Calculated properties

AgCuInS4Tl (#82) (keeping the AgCuTlInSe4 lattice) was studied in GGA-PBEsol, where its lowest zone-center optical phonon frequency (negative if imaginary) equals 43.79 cm-1.
Within r2SCAN+rVV10, FGeSr (#166) is found to have a formation energy of -2.4 eV per atom.